| Compound | Space group | Case | Theory | Result |
|---|---|---|---|---|
| Zr4C3O | Cmmm | - | r²SCAN | density of states within about 0.4 eV of the Fermi level 0.244 states/eV per atom |
| Na₂Li₂CaBi₂ (11-20) surface | R-3m | 9.9 Å film | HSE | ionization potential 3.9 eV |
| Rb₆TaNbSe₆Te₂ | Cm | - | HSE | density 4.027 g/cm³; mean distance to the nearest neighbour 2.818 Å; lattice constant a 13.13 Å; lattice constant b 10.85 Å; lattice constant c 8.772 Å; β of the conventional cell 90.03 ° |
| RbPtO₆I (11-20) surface | P312 | 7.8 Å film | HSE | surface energy 1.1 J/m2 |